Calculated properties

According to LAK on r2SCAN geometries, an O atom (bonded to 3 In; to 3 In and 1 Zn without the defect; 2.71 Å from the defect) at interstitial H (charge +1; as a hydroxyl; nearest metals Zn at 2.5 Å, Zn at 2.5 Å, In at 2.7 Å, In at 3.0 Å and In at 3.0 Å) in amorphous In-Zn oxide (In:Zn = 1:1) (remark: such values missed their lab check; a learned potential made the glass) has a nuclear quadrupole coupling constant C_Q of ¹⁷O of 4.86 MHz.

At the r2SCAN+rVV10 level, NiSi(010) (Pnma, b < a and b < c) with 0.9 O atoms per nm² adsorbed on the clean surface (1.13 nm² cell) (remark: a rebuilt layer, which a real surface needn't reach; the starting surface has a lower form) shows a mean QTAIM (Bader) atomic charge in the starting surface, surface Si subsequently bonded to 1 added O of 0.30 e, a post-modification mean Bader charge of surface Si bound to 1 added O of 1.17 e, an initial mean bond distance to back-bonded Ni neighbours, intact bonds, for surface Si that takes up 1 added O of 2.386 Å and a d_bb(Si–Ni), mean over intact back bonds, after modification, surface Si bonded to 1 added O of 2.323 Å.

At the PBEsol ΔSCF on r2SCAN+rVV10 geometries level, an I atom (in I3Ti; bonded to Ti, and to 2 Zr of the surface) of reacted TiI4 (split into I3Ti (on O and Zr) and I (on Zr)) on bare monoclinic ZrO2(-111) (coverage 0.75 per nm²) (remark: its lab check passed, but had no case like this; other products may be lower) shows an I 3d5/2 BE (vs. E_vac of the adsorbate-free surface, one-point calibration to experiment) of 624.60 eV.

According to transition-state theory on HSE06-D3(BJ)//r2SCAN+rVV10, the reaction N2H4(g) + C2H5* → N2H3* + C2H6(g) (exchange with a surface group; the molecule's H atom bonds to the surface group's C atom, and the rest of the molecule stays on the surface) at a surface Ga atom on GaN(0001) surface with spectator H adatoms away from the reaction site (H on three top atoms in four, a neighbouring Ga bears H, 1.05 nm² cell) (remark: not checked against measurements; the barrier may be largely the molecule's release from another site) has a lg(r/s⁻¹) per free surface site, gas → TS, 1 Torr, 700 °C of 3.4, a lg(r/s⁻¹) per free surface site, gas → TS, 1 Torr, 900 °C of 3.1, a lg(r/s⁻¹) per free surface site, gas → TS, 1 Torr, 1100 °C of 3.0, a log10 of the surface reaction rate constant in s⁻¹, starting from the adsorbed state, at 700 °C of 5.3, a log10 of the surface reaction rate constant in s⁻¹, starting from the adsorbed state, at 900 °C of 6.6 and a log10 of the surface reaction rate constant in s⁻¹, starting from the adsorbed state, at 1100 °C of 7.5.

At the HSE06 level, the Li-Al pair (Liᵢ–Al_{Ge}) in Ge (in its lowest form at each charge) shows an Ω_rel at q = 0 of 8.9 Å^3, a dE_f/dε for biaxial strain in the (001) plane, tension positive, q = 0 of -52 meV/%, a rate of change of the formation energy with uniaxial-stress tensile strain along [110], q = 0, lowest value over orientations of -30 meV/% and a dE_f/dε for uniaxial stress ∥ [110] (ε > 0 in tension, q = 0, max. over orientations) of -21 meV/%.

According to r2SCAN+rVV10, the band of the bend of CH bonded to two C and Ru (mixed with the wag of CH2 bonded to two C; the 3rd highest in wavenumber of 7 such; 2 modes per cell) at the reacting site after the step Ru(chd)(CO)3 → Ru(chd)(CO)2* + CO (chd = 1,3-cyclohexadiene) on β-Si3N4(0001) with 6.0 NH2 and 6.0 NH per nm² (1.5 nm² cell) (remark: such values missed their lab check in r2SCAN+rVV10; the product may have lower forms) has an ω_harm (lowest mode of the band) of 1129 1/cm and a highest harmonic frequency in the band of 1155 1/cm.

According to r2SCAN+rVV10, the removal of one surface atom as YBr3(g) on initially bare bixbyite Y2O3(111), after replacing 4.6 O per nm² by 2 Br each (1.94 nm² cell) (remark: not checked against measurements; a rebuilt layer, which a real surface needn't reach; an upper bound) has a ΔE_removal at the most favorable site found, with any ligands drawn from the surface of 2.70 eV.

According to HSE06, Co at the Ti position (CoTi) in rutile TiO₂ in P4₂/mnm (charge -1, spin 2, about D2h symmetry, nucleus: Co with 6 O at 1.97 to 2.01 Å, part of the defect and with the most spin) (remark: transition-metal guests' couplings missed their lab check; the ground state is unsure; the orbital term is left out, and may be large) has an isotropic hyperfine coupling constant of ⁵⁹Co of -167 MHz and an anisotropic ⁵⁹Co hyperfine parameter b (A∥ = a + 2b) of 47.9 MHz.

At the PBEsol on r2SCAN geometries level, a struck As lattice atom in AlAs in F4̄3m (bonded to 4 Al, 144-atom cell at 0 K, kicked along [0.32 -0.48 1], 26° from pointing at a bonded neighbour, on a line that passes 1.1 Å from the Al atom 2.2 Å ahead, one trajectory after a recoil of 18.8 eV) (remark: not checked against measurements) shows a stored defect energy after relaxation of 4.61 eV.

At the ωB97X-D3(BJ) level, the ligand-exchange pathway from RuH₂(O)F₂ + SiH₄ to RuH₃(O)F + SiH₃F in the gas phase (remark: a species has a lower, rearranged form) shows an entropy of activation at 298 K with respect to the free reactants (singlet channel, 1 bar standard state) of -146.1 J/(mol K) and a ZPE correction to the singlet barrier height measured from the isolated reactants of 8.8 kJ mol⁻¹.

At the r2SCAN level, interstitial O in the near-interface region of the Al₂O₃/GaN(0001) system (3.8 Å into the amorphous Al2O3 from interface 1, the Ga face, (0001), of GaN against Al2O3, bonded to 2 Al + 1 O at charge 0, bonded to 3 Al at charge -2) (remark: one site in one model; shallow levels aren't counted) shows a most stable defect charge state with the Fermi energy at the valence-band maximum of GaN of 0.00 e and a stable defect charge state at E_F = E_C of GaN of -2 e.

According to LAK with a full core hole on r2SCAN geometries, an O atom (neighbours Ga at 1.85 Å (which has 4 O), Zn at 1.91 Å (4 O), Zn at 1.98 Å (3 O); 2.44 Å from the defect) at an O vacancy (charge 0; the missing O was bonded to 1 Ga and 3 Zn; nearest metals Zn at 1.3 Å, Zn at 1.6 Å, Zn at 1.8 Å, Ga at 2.3 Å and Zn at 3.3 Å) in amorphous ternary oxide containing gallium and zinc in a mole ratio of 1 to 5 (1 eV broadening, energy scale calibrated to ZnO's measured peak) (remark: not checked against measurements; a learned potential made the glass) has an O K-edge absorption cross section at the 1st of 3 peaks of 1.12 Mb, an O K-edge XANES peak height (absolute cross section, 2nd of 3 peaks) of 0.44 Mb and an oxygen K-edge X-ray absorption cross section at peak 3 of 3 of 0.41 Mb.